Calculated properties

amorphous HfO2 with 6.7 OH/nm², reaction O-[C3H9Si]* + GaCl3 → O-GaCl2* + [C3H9Si]Cl at a full inhibitor layer of (dimethylamino)trimethylsilane (bound by SiMe3(NMe2) + H* → SiC3H9* + C2H7N; 2.5 per nm²), less one molecule per cell,, lateral cell area 1.19 nm², under 10 Pa of gas by transition-state theory on r2SCAN+rVV10 (remark: not checked against measurements; one patch of a glass that a learned potential made; with estimated vibrations) => log10(A / s⁻¹) for the reaction from the adsorbed state at 250 °C 13.1
Ru (10-10), bare, inhibitor layer of (dimethylamino)trimethylsilane (bound by SiMe3(NMe2) → SiC5H14N* + ½ H2), simulation cell cross-section 0.92 nm² by rev-vdW-DF2//r2SCAN+rVV10 (remark: r2SCAN+rVV10 missed its lab check on layers' densities and losses; its electronic state is in doubt) => saturation coverage, until sites run out or further molecules gain over 1.3 eV less than the first 2.2 molecules per nm²
amorphous SiO2 with 4.1 OH per nm², reaction [C8H18O3P]* + Mo(CO)6 → [C8H18O3P]Mo(CO)5* + CO at a full inhibitor layer of octylphosphonic acid (bound by OctPO3H2 + OH* → PC8H18O3* + H2O; 4.1 per nm²), less one molecule per cell,, 1.45 nm² cell by HSE06-D3(BJ)//r2SCAN+rVV10 (remark: not checked against measurements; an unconfirmed saddle; one patch of a glass that a learned potential made; the reference layer relaxed to a lower form; the slab has a lower form) => TS energy relative to separated reactants 1.56 eV, activation barrier from the adsorbed state 2.07 eV
clean (100) surface of TiN, reaction Co(CO)3(NO) → O* + C3CoNO3*, lateral cell area 1.16 nm², under 10 Pa of gas by transition-state theory on r2SCAN+rVV10 (remark: this method missed its lab check on sticking probabilities; its electronic state is in doubt; other bonds change too) => log10(k_−1/s⁻¹) for the reverse step at 250 °C -1.6, log10 of the reaction probability at 250 °C 0.0
W (110), bare, reaction MoF6 → MoF5* + F* at a full inhibitor layer of butanethiol (bound by BuSH → C4H9S* + ½ H2; 6.1 per nm²), less one molecule per cell,, simulation cell cross-section 1.48 nm² by r2SCAN+rVV10 (remark: not checked against measurements; the inhibitors move aside, over an unknown barrier; the reference layer relaxed to a lower form) => E(adsorbed products) − E(separated reactants) -4.25 eV
Cu (111), bare, reaction C4H9S* + H2O → Et2S + OH* at a full inhibitor layer of diethyl sulfide (bound by Et2S → C4H9S* + ½ H2; 2.7 per nm²), simulation cell cross-section 1.48 nm² by optB88-vdW//r2SCAN+rVV10 (remark: r2SCAN+rVV10 missed its lab check on layers' densities and losses) => activation barrier from the adsorbed state 0.67 eV, TS energy relative to separated reactants 0.27 eV, E(adsorbed products) − E(separated reactants) -0.86 eV, overall reaction energy, separated reactants to separated products 0.15 eV, gaseous product desorption energy 1.01 eV